- Hf₂Rh₆C [Fm-3m, #225]: HSE calculated band gap 0.0 eV
- CoTl₂ [Fddd, #70]: GGA-PBEsol volume 19 Å³ per atom
- Hf2C [P-3m1]: AM05 elastic Debye temperature 308.3 K
- Ba₂TaSnO₆ [P4/mmm, #123]: LAK density of states within about 0.2 eV of the Fermi level 0.100 states/eV per atom
- Pu₃Al [P4mm, #99], +2.4% biaxial strain in the (001) plane: GAM net moment 0.0 μB per atom
- VTiSe₃Te [Cm, #8]: HSE06+D3(BJ) calculated band gap 0.0 eV
- MnFe₃Ge₄ [R3, #146], on the lattice of MnFe3Si4: GGA-PBEsol net moment 0.1 μB per atom
- fergusonite lutetium orthoniobate [C2/c, #15], -1% uniaxial strain along [010]: HSE volume 12 Å³ per atom